Calculated properties

| compound | case | method | remark | result |
|---|---|---|---|---|
| Ni on Si's site near the interface of pseudomorphic Si0.75Ge0.25 on Si(001) | in Si$_{0.75}$Ge$_{0.25}$, 2.1 Å from interface 1, bonded to 4 Si atoms | HISS | one site in one model | effective correlation energy U (charge 0) 0.65 eV; effective correlation energy U (charge -1) 0.40 eV |
| H interstitial near the amorphous Y$_2$O$_3$/amorphous SiO$_2$ interface | on the amorphous Y$_2$O$_3$ side of interface 2 at 5.6 Å, 1 O + 1 Y neighbours in the +1 state and 4 Y in the -2 state | HISS | one site in one model; the H stays a proton, with its electrons on the stack's own atoms; its depth differs with its charge; the same calculation in HSE06 missed its lab check | effective correlation energy U (charge 0) -2.16 eV; effective correlation energy U (charge -1) 3.79 eV |
| interstitial O in the HfO$_2$/Si(001) interface region | 0.9 Å into the amorphous HfO2 from interface 2, the lower (001) face of Si against HfO2, bonded to 1 Hf + 1 Si at charge 0, bonded to 1 Hf + 1 Si at charge -2 | TASK | one site in one model; its rebonding leaves an atom further out short of a bond; the defect moves or rebonds away from this site; the same calculation in HSE06 missed its lab check | effective correlation energy U (charge -1) -3.61 eV |
| O interstitial in 5:1:6 (In:Ga:Zn) amorphous In-Ga-Zn oxide | at a site where it rests at charge 0 as a peroxide ion, with O bonded to Ga at 1.88 Å, In at 2.37 Å, and O bonded to Zn at 2.01 Å, Zn at 2.12 Å, In at 2.36 Å | HSE06 (relaxed in HSE06) | a learned potential made the glass; not checked against measurements, and a related check on crystals missed; one site in one model; includes a lasting rearrangement of the glass | effective correlation energy U 0.22 eV |
| Ga vacancy near the interface of coherently strained Al$_{0.5}$Ga$_{0.5}$N on GaN(0001) | interface 1: Ga-polar GaN(0001) against Al$_{0.5}$Ga$_{0.5}$N, site 3.6 Å into GaN with 4 N neighbours | HSE | one site in one model; the defect moves or rebonds away from this site; a broken-symmetry spin state; this method missed its lab check | effective correlation energy U (charge +2) 0.02 eV; effective correlation energy U (charge +1) -0.24 eV |
| interstitial Si near the interface of Si4O5N2 on Si(001) | 1.2 Å into the Si from interface 1, bonded to 1 N + 1 O + 1 Si at charge +2, bonded to 1 N + 3 Si at charge 0 | TASK | one site in one model; the same calculation in HSE06 missed its lab check | effective correlation energy U (charge +1) 0.15 eV |
| one N atom replacing one O atom in amorphous In-Ga-Zn oxide (In:Ga:Zn atomic ratio 2:2:1) | mean across sites | HSE06 (relaxed in HSE06) | a learned potential made the glass; not checked against measurements, and a related check on crystals missed | effective correlation energy U 0.12 eV |
| In vacancy near the interface of pseudomorphic In$_{0.5}$Ga$_{0.5}$As on InP(001) | in In$_{0.5}$Ga$_{0.5}$As, 8.1 Å from interface 1, bonded to 4 As atoms | HSE | one site in one model; the defect moves or rebonds away from this site; this method missed its lab check | effective correlation energy U (charge -1) 0.06 eV |